DFT results

Ag2ZnI4 (Pmn21), Li replacing Zn, on 1 of 4 sublattice sites by r2SCAN meta-GGA → substitutional energy -0.18 eV